{"formula": "Y2IrNi", "sg": "Amm2", "xc": "MGGAC", "DOS near E_F (about ±0.2 eV) [states/eV per atom]": 0.618, "average Fermi velocity [10⁵ m/s]": 3.987}
{"formula": "ScY3O6", "sg": "Cmc21", "case": "F_i[0] defect, 40-atom cell, from the pure elements", "xc": "DFT (LDA)", "remark": "doubtful: it includes the strain energy of another functional's geometry", "ΔE_f [eV]": -1.50}
{"formula": "V5Ta5Ge6", "sg": "Amm2", "case": "Sn_Ge defect (site 2 of 4), 1 in 12", "xc": "r2SCAN+SOC", "substitution energy [eV]": 1.65}
{"formula": "Y2MgGeO6", "sg": "R-3", "case": "V_Ge[0] defect, 40-atom cell", "xc": "r2SCAN+rVV10", "total spin moment m_s of the cell [Bohr magnetons]": 4, "maximum local spin moment [Bohr magnetons]": 0.529}
{"formula": "La2Rh2In3", "sg": "C2/m", "case": "(100) surface, 9.4 Å film", "xc": "DFT (r2SCAN)", "mean nearest-neighbour (NN) spacing [Å]": 2.612, "slab thickness d between the centres of the outermost atoms [Å]": 7.665, "separation of the closest pair of atoms [Å]": 2.447}
{"formula": "Ni6Nb2Ta5", "case": "(10-11) surface slab, about 8 Å thick (on the ordered crystal's own axes)", "xc": "DFT (r2SCAN)", "computed E_gap [eV]": 0.00}
{"formula": "Bi3Pd4", "sg": "I4/mmm", "case": "C_i[0] defect, 35-atom cell", "xc": "DFT-PBEsol", "DOS near E_F (about ±0.4 eV) [states/eV per atom]": 0.404}
{"formula": "Pd6ScLa", "sg": "P4/mmm", "case": "Sc_Pd[0] defect (next to 8 Pd and 4 Sc), 32-atom cell, from the pure elements", "xc": "hybrid DFT (HSE06)", "remark": "doubtful: it includes the strain energy of another functional's geometry", "ΔE_f [eV]": -0.68}
{"formula": "Heusler-type trimanganese silicide", "case": "Pd_Si defect, 1 in 8", "xc": "SOGGA", "remark": "doubtful: it includes the strain energy of another functional's geometry", "substitution energy [eV]": 15.65}
{"formula": "Al5Ag3", "sg": "P4mm", "case": "Pb_Al defect (site 5 of 5), 1 in 20", "xc": "DFT-PBEsol", "DOS near E_F (about ±0.4 eV) [states/eV per atom]": 0.335}
{"formula": "Al2S3", "sg": "C2/m", "case": "(100) surface, 22.3 Å film", "xc": "hybrid DFT (HSE06)", "mean nearest-neighbour (NN) spacing [Å]": 2.273, "slab thickness d between the centres of the outermost atoms [Å]": 20.28, "separation of the closest pair of atoms [Å]": 2.214}
{"formula": "At2Br", "sg": "C2", "case": "nanosheet, 3 layers", "xc": "DFT (LDA)", "hole effective mass (harmonic mean over directions) [m_0]": 0.736}
{"formula": "Al3Fe2Ca", "sg": "Cmcm", "case": "V_Ca[0] defect, 24-atom cell, from the pure elements", "xc": "DFT-PBEsol", "ΔE_f [eV]": 2.42}
{"formula": "(110)-oriented InCuAgHf surface", "sg": "F-43m", "case": "9.2 Å film", "xc": "DFT (r2SCAN)", "remark": "doubtful", "DOS near E_F (about ±0.2 eV) [states/eV per atom]": 0.513}
{"formula": "Ga2Mo2C", "sg": "P63/mmc", "case": "Al_Mo defect, 8.33% Al", "xc": "r2SCAN+rVV10", "DOS near E_F (about ±0.4 eV) [states/eV per atom]": 0.382}
{"formula": "HfPtSe2Te2", "case": "neutral Hf vacancy in a sheet, 36-atom cell", "xc": "DFT-PBEsol", "work function φ [eV]": 5.05}
{"formula": "Mn2GeBr6", "sg": "C2/m", "case": "nanosheet, 1 layer", "xc": "rVV10", "E_form [eV atom⁻¹]": -0.89}
{"formula": "(11-20)-oriented Ni3CaSr surface", "sg": "P3m1", "case": "4.0 Å film", "xc": "DFT-PBEsol", "DOS near E_F (about ±0.2 eV) [states/eV per atom]": 1.197}
{"formula": "Zr2AuAl2", "sg": "C2/m", "case": "Ga substituting for Au, 1 in 6", "xc": "DFT-PBEsol", "substitution energy [eV]": 0.18}
{"formula": "Ca7Ba2", "sg": "P-31m", "xc": "SevenNet-l3i5 (machine-learned potential)", "cell volume per atom [A^3/atom]": 46.7}
{"formula": "(10-10)-oriented V2HfB6 surface", "sg": "P6/mmm", "case": "13.7 Å film", "xc": "DFT (r2SCAN)", "work function φ [eV]": 5.33}
{"formula": "(100)-oriented SnTa2 surface", "sg": "I4/mmm", "case": "8.8 Å film", "xc": "DFT-PBEsol", "work function φ [eV]": 4.08}
{"formula": "α-trizinc divanadate", "case": "Te_V defect, 1 in 4", "xc": "optB86b-vdW", "remark": "doubtful: it includes the strain energy of another functional's geometry", "substitution energy [eV]": 6.27}
{"formula": "MnScSi", "case": "(100) surface slab, about 8 Å thick (on the ordered crystal's own axes), with Cr for the outermost Mn", "xc": "SOGGA", "net spin moment [Bohr magnetons per atom]": 0.77}
{"formula": "BaLaNiRuO6", "sg": "I-4", "case": "(100) surface, 11.1 Å film", "xc": "r2SCAN+rVV10", "ionization energy [eV]": 5.39}
{"formula": "(001)-oriented palladium diselenide surface", "sg": "Pa-3", "case": "12.5 Å film", "xc": "DFT (r2SCAN)", "remark": "doubtful", "DOS near E_F (about ±0.2 eV) [states/eV per atom]": 0.456}
{"formula": "Al2Ru", "sg": "I4/mmm", "case": "Pt_Al defect, 1 in 18", "xc": "DFT (r2SCAN)", "remark": "doubtful", "substitution energy [eV]": 0.47}
{"formula": "RuCr3V4", "sg": "Pmmm", "xc": "hybrid DFT (HSE06)", "Debye temperature Θ_D from the average sound velocity [K]": 465.7}
{"formula": "ordered TiTa0.25Nb0.75Ru2", "sg": "R-3m", "case": "W_Ti defect (site 1 of 2), 8.33% W", "xc": "DFT (r2SCAN)", "DOS near E_F (about ±0.4 eV) [states/eV per atom]": 0.661}
{"formula": "ordered Rb0.5K0.5FeSe2", "sg": "C2", "xc": "DFT-PBEsol", "maximum local spin moment [Bohr magnetons]": 2.721}
{"formula": "PtPd5Ge3", "sg": "Amm2", "xc": "DFT (r2SCAN)", "crystallographic density D_x [g cm⁻³]": 11.51, "mean nearest-neighbour (NN) spacing [Å]": 2.517, "lattice parameter a [Å]": 3.581, "b-axis length [Å]": 11.48, "lattice parameter c [Å]": 6.632, "average distance from Pt to its 10 nearest neighbors [Å]": 2.758}
{"formula": "Ga6Ir4Y", "case": "(001) surface slab, about 9 Å thick (on the ordered crystal's own axes), with Ge for the outermost Ga", "xc": "hybrid DFT (HSE06)", "work function φ [eV]": 4.95}